Relaxed structures from a DFT study of these cases:
- TiCl4 adsorbed on a full inhibitor layer of (dimethylamino)trimethylsilane (bound by SiMe3(NMe2) → SiC5H14N* + ½ H2; 1.9 per nm²) on bare Ru(0001)
- the reaction [C5H14NSi]* + TiCl4 → Cl* + [C5H14NSi]TiCl3* at a full inhibitor layer of (dimethylamino)trimethylsilane (bound by SiMe3(NMe2) → SiC5H14N* + ½ H2; 1.9 per nm²) on bare Ru(0001)
- the reaction TiCl4 → TiCl3* + Cl* at a full inhibitor layer of (dimethylamino)trimethylsilane (bound by SiMe3(NMe2) → SiC5H14N* + ½ H2; 1.9 per nm²) on bare Ru(0001)
- the reaction TiCl4 → TiCl4* (between the inhibitors) at a full inhibitor layer of (dimethylamino)trimethylsilane (bound by SiMe3(NMe2) → SiC5H14N* + ½ H2; 1.9 per nm²) on bare Ru(0001)
- TiCl4 adsorbed on a full inhibitor layer of (dimethylamino)trimethylsilane (bound by SiMe3(NMe2) → SiC5H14N* + ½ H2; 1.9 per nm²), less one molecule per cell, on bare Ru(0001)
- the reaction TiCl4 → TiCl3* + Cl* at a full inhibitor layer of (dimethylamino)trimethylsilane (bound by SiMe3(NMe2) → SiC5H14N* + ½ H2; 1.9 per nm²), less one molecule per cell, on bare Ru(0001)

They can include metastable forms and reference structures, such as a clean host or a free molecule. Learned potentials proposed many of the starting structures, and made any amorphous part.

A slab (C15Cl4H42N3Ru100Si3Ti), relaxed in r2SCAN+rVV10 with the first 50 atoms held:
168
Lattice="13.485 0 0 -6.7425 11.6784 0 0 0 27.5" pbc="T T F"
Ru 0 1.557 6
Ru 2.697 1.557 6
Ru 5.394 1.557 6
Ru 8.091 1.557 6
Ru 10.788 1.557 6
Ru -1.349 3.893 6
Ru 1.348 3.893 6
Ru 4.045 3.893 6
Ru 6.742 3.893 6
Ru 9.439 3.893 6
Ru -2.697 6.229 6
Ru 0 6.229 6
Ru 2.697 6.229 6
Ru 5.394 6.229 6
Ru 8.091 6.229 6
Ru -4.046 8.564 6
Ru -1.349 8.564 6
Ru 1.348 8.564 6
Ru 4.045 8.564 6
Ru 6.742 8.564 6
Ru -5.394 10.9 6
Ru -2.697 10.9 6
Ru 0 10.9 6
Ru 2.697 10.9 6
Ru 5.394 10.9 6
Ru 1.348 0.779 8.126
Ru 4.045 0.779 8.126
Ru 6.742 0.779 8.126
Ru 9.439 0.779 8.126
Ru 12.136 0.779 8.126
Ru 0 3.114 8.126
Ru 2.697 3.114 8.126
Ru 5.394 3.114 8.126
Ru 8.091 3.114 8.126
Ru 10.788 3.114 8.126
Ru -1.349 5.45 8.126
Ru 1.348 5.45 8.126
Ru 4.045 5.45 8.126
Ru 6.742 5.45 8.126
Ru 9.439 5.45 8.126
Ru -2.697 7.786 8.126
Ru 0 7.786 8.126
Ru 2.697 7.786 8.126
Ru 5.394 7.786 8.126
Ru 8.091 7.786 8.126
Ru -4.046 10.121 8.126
Ru -1.349 10.121 8.126
Ru 1.348 10.121 8.126
Ru 4.045 10.121 8.126
Ru 6.742 10.121 8.126
Ru 2.694 1.566 10.239
Ru 5.398 1.57 10.245
Ru 8.096 1.559 10.25
Ru 9.44 3.888 10.249
Ru -2.687 6.22 10.245
Ru -1.338 8.561 10.239
Ru 6.734 8.558 10.24
Ru 5.383 10.895 10.245
Ru 0.008 1.567 10.25
Ru 10.782 1.56 10.251
Ru -1.338 3.887 10.255
Ru 1.348 3.886 10.261
Ru 4.047 3.893 10.251
Ru 6.743 3.904 10.256
Ru -0.001 6.227 10.251
Ru 2.697 6.227 10.259
Ru 5.402 6.232 10.261
Ru 8.078 6.23 10.25
Ru -4.058 8.57 10.253
Ru 1.342 8.568 10.261
Ru 4.044 8.567 10.25
Ru -5.382 10.908 10.253
Ru -2.696 10.885 10.253
Ru 0.006 10.888 10.251
Ru 2.687 10.895 10.255
Ru 12.129 0.748 12.295
Ru 1.303 0.754 12.337
Ru 4.04 0.77 12.298
Ru 6.722 0.801 12.297
Ru 9.446 0.805 12.294
Ru 2.721 3.118 12.293
Ru 5.364 3.13 12.286
Ru 8.112 3.094 12.294
Ru 10.762 3.107 12.293
Ru 4.029 5.442 12.295
Ru -1.317 5.464 12.287
Ru 1.354 5.471 12.295
Ru 9.472 5.456 12.295
Ru -2.697 7.795 12.3
Ru -0.006 7.762 12.294
Ru 2.714 7.769 12.293
Ru 5.374 7.805 12.293
Ru 8.141 7.757 12.337
Ru -4.045 10.12 12.299
Ru 4.047 10.09 12.286
Ru 6.755 10.115 12.3
Ru -1.347 10.173 12.338
Ru 0.012 3.145 12.41
Ru 6.709 5.446 12.409
Ru 1.375 10.091 12.41
C 0.036 0.236 14.032
C 9.22 6.915 14.032
C -1.156 11.528 14.032
H 12.385 0.469 14.154
H 6.356 0.717 14.155
H 9.585 5.815 14.154
H 4.672 0.305 14.47
H -3.413 7.479 14.47
H 6.841 10.893 14.468
N 0.048 3.117 14.722
N 6.716 5.487 14.721
N 1.336 10.077 14.721
H 6.426 3.4 14.829
H -1.615 4.41 14.832
H 3.286 10.873 14.832
H 8.747 0.418 14.863
H 11.451 2.688 14.867
H 8.127 3.896 14.863
H 1.966 4.023 14.92
H 4.683 4.946 14.917
H 0.596 5.148 14.92
H 4.972 6.695 14.921
H 1.166 7.964 14.924
H 2.825 8.591 14.924
H 3.057 1.945 14.952
H -1.18 8.054 14.951
H 6.227 8.677 14.95
C -1.312 3.431 15.221
C 7.122 4.151 15.219
C 2.287 11.1 15.22
Si 0.613 1.479 15.301
C 0.943 4.167 15.268
C 5.359 5.736 15.267
Si 7.853 6.793 15.301
C 1.801 8.78 15.271
Si -0.365 10.405 15.299
C 2.428 1.479 15.715
C 6.944 8.365 15.714
C -1.27 8.832 15.713
H 2.739 0.432 15.8
H -2.333 9.084 15.799
H 7.695 9.158 15.802
H -1.333 3.468 16.317
H 7.102 4.113 16.315
H 2.328 11.103 16.316
H 0.926 4.165 16.366
H 5.369 5.721 16.365
H 1.806 8.797 16.369
H 2.606 1.968 16.676
H 6.43 8.273 16.675
H -0.935 8.434 16.675
H 6.916 0.68 16.791
H 12.134 0.974 16.79
H 9.272 5.346 16.791
C -0.272 1.091 16.91
C 8.631 6.222 16.91
C -0.262 11.364 16.909
H 0.12 0.145 17.295
H 9.255 7.035 17.294
H -1.278 11.496 17.292
H -0.093 1.85 17.677
H 7.884 5.999 17.678
H 0.305 10.831 17.677
Cl 3.491 4.307 18.156
Cl 0.645 6.507 18.156
Cl 3.973 7.872 18.164
Ti 2.702 6.227 18.926
Cl 2.699 6.223 21.118

A slab (C15Cl4H42N3Ru100Si3Ti, net moment 0.5 μB), relaxed in r2SCAN+rVV10 with the first 50 atoms held:
168
Lattice="13.485 0 0 -6.7425 11.6784 0 0 0 27.5" pbc="T T F"
Ru 0 1.557 6
Ru 2.697 1.557 6
Ru 5.394 1.557 6
Ru 8.091 1.557 6
Ru 10.788 1.557 6
Ru -1.349 3.893 6
Ru 1.348 3.893 6
Ru 4.045 3.893 6
Ru 6.742 3.893 6
Ru 9.439 3.893 6
Ru -2.697 6.229 6
Ru 0 6.229 6
Ru 2.697 6.229 6
Ru 5.394 6.229 6
Ru 8.091 6.229 6
Ru -4.046 8.564 6
Ru -1.349 8.564 6
Ru 1.348 8.564 6
Ru 4.045 8.564 6
Ru 6.742 8.564 6
Ru -5.394 10.9 6
Ru -2.697 10.9 6
Ru 0 10.9 6
Ru 2.697 10.9 6
Ru 5.394 10.9 6
Ru 1.348 0.779 8.126
Ru 4.045 0.779 8.126
Ru 6.742 0.779 8.126
Ru 9.439 0.779 8.126
Ru 12.136 0.779 8.126
Ru 0 3.114 8.126
Ru 2.697 3.114 8.126
Ru 5.394 3.114 8.126
Ru 8.091 3.114 8.126
Ru 10.788 3.114 8.126
Ru -1.349 5.45 8.126
Ru 1.348 5.45 8.126
Ru 4.045 5.45 8.126
Ru 6.742 5.45 8.126
Ru 9.439 5.45 8.126
Ru -2.697 7.786 8.126
Ru 0 7.786 8.126
Ru 2.697 7.786 8.126
Ru 5.394 7.786 8.126
Ru 8.091 7.786 8.126
Ru -4.046 10.121 8.126
Ru -1.349 10.121 8.126
Ru 1.348 10.121 8.126
Ru 4.045 10.121 8.126
Ru 6.742 10.121 8.126
Ru 2.694 1.566 10.239
Ru 5.397 1.57 10.246
Ru 8.096 1.559 10.25
Ru 9.44 3.888 10.25
Ru -2.687 6.22 10.247
Ru -1.339 8.56 10.239
Ru 6.734 8.559 10.24
Ru 5.383 10.895 10.246
Ru 0.008 1.568 10.25
Ru 10.782 1.56 10.252
Ru -1.338 3.886 10.255
Ru 1.348 3.886 10.26
Ru 4.047 3.893 10.251
Ru 6.743 3.904 10.255
Ru -0.001 6.227 10.252
Ru 2.697 6.227 10.26
Ru 5.401 6.232 10.26
Ru 8.079 6.23 10.25
Ru -4.057 8.57 10.253
Ru 1.342 8.568 10.26
Ru 4.043 8.567 10.251
Ru -5.383 10.908 10.253
Ru -2.696 10.886 10.253
Ru 0.006 10.888 10.251
Ru 2.687 10.895 10.255
Ru 12.129 0.749 12.295
Ru 1.304 0.755 12.335
Ru 4.041 0.769 12.3
Ru 6.722 0.8 12.296
Ru 9.446 0.805 12.294
Ru 2.721 3.117 12.292
Ru 5.365 3.131 12.287
Ru 8.112 3.094 12.294
Ru 10.761 3.107 12.294
Ru 4.03 5.443 12.295
Ru -1.317 5.463 12.287
Ru 1.354 5.47 12.295
Ru 9.47 5.456 12.295
Ru -2.699 7.795 12.302
Ru -0.007 7.762 12.293
Ru 2.713 7.77 12.294
Ru 5.374 7.806 12.292
Ru 8.139 7.757 12.335
Ru -4.045 10.12 12.299
Ru 4.046 10.091 12.287
Ru 6.756 10.117 12.302
Ru -1.347 10.172 12.336
Ru 0.013 3.145 12.409
Ru 6.709 5.447 12.408
Ru 1.374 10.091 12.409
C 0.036 0.235 14.029
C 9.221 6.914 14.03
C -1.157 11.53 14.029
H 12.386 0.475 14.155
H 6.36 0.715 14.155
H 9.58 5.811 14.156
H 4.673 0.309 14.47
H -3.411 7.476 14.471
H 6.838 10.893 14.469
N 0.06 3.118 14.715
N 6.711 5.493 14.715
N 1.33 10.071 14.715
H 6.415 3.407 14.826
H -1.597 4.418 14.83
H 3.283 10.861 14.83
H 8.744 0.409 14.868
H 3.066 1.937 14.945
H 11.463 2.697 14.872
H 8.119 3.901 14.867
H 1.984 4.013 14.909
H 4.674 4.96 14.908
H 0.62 5.148 14.912
H 4.972 6.709 14.913
H 1.15 7.957 14.914
H -1.191 8.052 14.945
H 2.813 8.576 14.915
H 6.229 8.685 14.943
C -1.295 3.439 15.221
C 7.112 4.158 15.217
C 2.283 11.088 15.219
Si 0.621 1.479 15.298
C 0.962 4.164 15.258
C 5.353 5.747 15.258
Si 7.849 6.798 15.298
C 1.789 8.769 15.26
Si -0.37 10.4 15.297
C 2.436 1.474 15.709
C 6.944 8.372 15.709
C -1.279 8.829 15.708
H 2.745 0.426 15.798
H -2.341 9.084 15.796
H 7.696 9.163 15.8
H -1.311 3.48 16.316
H 7.086 4.122 16.313
H 2.325 11.083 16.314
H 0.949 4.165 16.355
H 5.36 5.73 16.355
H 1.797 8.783 16.357
H 2.616 1.968 16.668
H 6.426 8.279 16.666
H -0.942 8.429 16.668
H 6.917 0.671 16.79
H 12.145 0.982 16.791
H 9.26 5.348 16.792
C -0.261 1.098 16.908
C 8.62 6.225 16.909
C -0.263 11.355 16.907
H 0.129 0.15 17.293
H 9.245 7.037 17.294
H -1.279 11.489 17.291
H -0.077 1.856 17.675
H 7.872 6.005 17.675
H 0.302 10.819 17.674
Cl 3.509 4.268 18.11
Cl 0.653 6.528 18.064
Cl 3.962 7.883 18.071
Ti 2.712 6.213 18.864
Cl 2.736 6.143 21.065
